Simulation summary

Calculations on the reaction H2O2* → 2 OH* on Ir(111) precovered with 1.9 (MeCp) per nm² (1.61 nm² cell) with RPBE//rev-vdW-DF2 (remark: no saddle was found on the path) yield an energy of the proposed path's top above the adsorbed reactant of 0.00 eV and an energy of the proposed path's top above the separately adsorbed products of 2.26 eV.

Calculations on Ti substituting for Ni at the Σ9 (221)[1-10] symmetric tilt grain boundary in CsCl-type NiAl (4.06 solute atoms per nm²) with LAK + Landauer transport (remark: the same calculation in r2SCAN missed its lab check on pure metals' clean boundaries; a lower structure may exist; may not be converged) yield a specific resistance added to the clean boundary's of 0.090 fΩ m², a specific resistance of 1.27 fΩ m², a mean electron reflection probability of 57.3 % and a Landauer conductance per area of 0.4522 ×10¹⁵ S/m².

With ωB97M-V/SMD//B3LYP-D4, we obtain for the third transition state in the aqueous cleavage of the Hf-O bond of Hf(OH)3-OHf(OH)3 (a cluster model of HfO2) by H3PO4 (2 further explicit waters, etchant at 1 mol/L, a path on which the metal first binds the new group; at this point: H transfer) a Hf-O Wiberg bond order (bond to the leaving group) of 0.52, an intrinsic atomic orbital charge on the central Hf of 1.72 e and an intrinsic atomic orbital charge on the leaving O of -0.83 e.

With PBEsol on HSE06 geometries, we obtain for interstitial O (charge -2; 2.6 Å into the amorphous Si3N4 from the interface; nearest its centre are O at 0.0 Å, Si at 1.6 Å and Si at 1.8 Å) in a stack of layer of SiO2 on top of Si3N4 (remark: atoms' shifts narrowly missed their lab check; one small model of the interface) an initial-state Si 2p binding-energy shift caused by the defect (one atom 1.6 Å from the defect's centre) of -1.64 eV, an initial-state Si 2p binding-energy shift caused by the defect (one atom 1.8 Å from the defect's centre) of -0.84 eV, an initial-state N 1s binding-energy shift caused by the defect (one atom 2.5 Å from the defect's centre, the lower in value of 2 sorts there) of -2.21 eV, an initial-state N 1s binding-energy shift caused by the defect (one atom 2.5 Å from the defect's centre, the higher in value of 2 sorts there) of -1.27 eV, an initial-state N 1s binding-energy shift caused by the defect (one atom 2.6 Å from the defect's centre) of -1.26 eV and an initial-state N 1s binding-energy shift caused by the defect (one atom 2.8 Å from the defect's centre, the lower in value of 2 sorts there) of -1.05 eV.

With harmonic transition-state theory on RPBE//rev-vdW-DF2, we obtain for MoOCl3(ads) → MoOCl2(ads) + Cl(ads) on Mo(110) at a Zn precoverage of 14.3 nm⁻² (slab area 1.12 × 10⁻¹⁴ cm² per cell) (remark: may be too fast, as any rise to the separated fragments isn't counted) a log10 of the forward rate constant in s⁻¹ (200 °C) of 9.7, a log10 of the forward rate constant in s⁻¹ (300 °C) of 10.3, a log10 of the forward rate constant in s⁻¹ (400 °C) of 10.6 and a log10 of the reaction probability per collision from the gas (300 °C) of -5.0.

With DFT (r2SCAN), we obtain for the Ga_Ti–H_i pair in rutile (titanium dioxide) (charge 0, atom: Ti with 6 O at 1.85 to 2.13 Å and 1 H at 2.37 Å, 2.4 Å from the defect) a Bader charge of Ti (ground state) of 2.33 e and a change in the Bader charge of Ti (from the perfect crystal) of -0.02 e.

Calculations on an O atom (neighbours Ga at 1.85 Å (which has 5 O), Ga at 1.89 Å (5 O), Zn at 2.18 Å (4 O); 2.87 Å from the defect) at an O vacancy holding one H (charge -1; as H on metal; the missing O was bonded to 1 In, 1 Ga and 1 Zn; nearest metals In at 1.8 Å, Zn at 2.1 Å, Ga at 2.3 Å, In at 3.2 Å and In at 3.3 Å) in amorphous In-Ga-Zn oxide (In:Ga:Zn = 2:3:1) with DFT (r2SCAN) (remark: such values missed their lab check; a learned potential made the glass; it may ionize in a larger cell; metals trap two of the electrons, and in HSE06 such forms are almost never as stable as charge +1; includes a lasting rearrangement of the glass) yield a quadrupole coupling C_Q of ¹⁷O of 6.12 MHz and a field-gradient asymmetry η of 0.55.

With DFT (r2SCAN), we obtain for a Zn atom (bonded to 4 O; to 5 O without the defect; 3.89 Å from the defect) at an O vacancy (charge +2; the missing O was bonded to 1 Ga and 3 Zn; nearest metals Ga at 2.1 Å, Zn at 2.3 Å, Zn at 2.4 Å, Zn at 2.5 Å and Zn at 3.2 Å) in Ga-Zn-O in the amorphous phase (Ga:Zn at. ratio 1:2) (remark: such values missed their lab check; a learned potential made the glass) a quadrupole coupling C_Q of ⁶⁷Zn of -21.0 MHz and a field-gradient asymmetry η of 0.42.